First-principles data

When ScSn2NbO6 [Amm2] is calculated with PBEsol, the total (electronic + ionic) dielectric constant is 37.9.
We ran PBEsol on Rb2LaBiTeS3 [Pm] and found that its total (electronic + ionic) dielectric constant is 22.1.
When monoclinic Cs2CaCd2Te4 [C2/m, no. 12] is calculated with PBEsol, the total (electronic + ionic) dielectric constant is 11.3.
In experiments on MgS (rock salt, Fm-3m), the static permittivity is 11. When rhombohedral MgS [R3m, no. 160] is calculated with r2SCAN, the total (electronic + ionic) dielectric constant is 6.3.
We ran PBEsol on Rb2K3AgO2Te [Pmm2] and found that its total (electronic + ionic) dielectric constant is 7.7.
When monoclinic Sr6Bi3IBr2 [C2/m, no. 12] is calculated with PBEsol (remark: doubtful), the total (electronic + ionic) dielectric constant is 17.1.
We ran PBEsol on trigonal Lu2O2S [P-3m1, no. 164] and found that its total (electronic + ionic) dielectric constant is 13.9.
When monoclinic BaIn2TeSe3 [C2, no. 5] is calculated with r2SCAN, the total (electronic + ionic) dielectric constant is 11.3.
We ran r2SCAN on monoclinic Sc2InGaN4 [C2/m, no. 12] and found that its total (electronic + ionic) dielectric constant is 54.2.
When rhombohedral NaAuICl [R3m, no. 160] is calculated with PBEsol, the total (electronic + ionic) dielectric constant is 4.8.
When orthorhombic Ca2GeSe4 [Ama2, no. 40] (with the lattice vectors of Sr2GeSe4) is calculated with PBEsol, the total (electronic + ionic) dielectric constant is 16.2.
We ran PBEsol on monoclinic Ca2ZnO3 [Cc, no. 9] and found that its total (electronic + ionic) dielectric constant is 8.1.